Simulation summary

crystal & symmetry & system & theory & position of the strongest infrared absorption line in the range 50 to 135 cm⁻¹ [cm^-1] & IR intensity of the strongest mode between 50 and 135 cm⁻¹ [km/mol per formula unit] & ΣI_IR/V (50–135 cm⁻¹) [km/mol per Å³] & intensity of the strongest IR band in the 50–135 cm⁻¹ region relative to the total IR intensity at all frequencies [%] & highest Γ-point phonon frequency without LO–TO splitting [cm^-1] \\
\hline
Na3Li2Cu3Ti4O12 & C2/m & window: 50 135 & r2SCAN+U & 105 & 13 & 0.08 & 0.00 & 746 \\